Simulation summary

formula  case  functional  remark  minimum Xe ion energy to give the threshold recoil (for any lasting damage) [eV]  minimum electron energy to give the threshold recoil (for any lasting damage) [keV]
HfO2  recoiling O atom, monoclinic baddeleyite structure, axes a < b < c, β = 99°, bonded to 3 Hf, 192-atom cell at 0 K, kicked along [0.28 -0.91 -1], 45° from pointing at a bonded neighbour, on a line that passes 0.3 Å from the O atom 2.5 Å ahead  r2SCAN molecular dynamics  this method missed its lab check in oxides; the pseudopotentials are a few % off in the closest collision; from the kinematics of one head-on collision with a free atom  96.6  224